{"compound": "D03 WTa3", "method": "r2SCAN meta-GGA", "bulk elastic modulus [GPa]": 229}
{"compound": "Zr8C2N3", "space_group": "#12", "method": "r2SCAN meta-GGA", "bulk elastic modulus [GPa]": 181}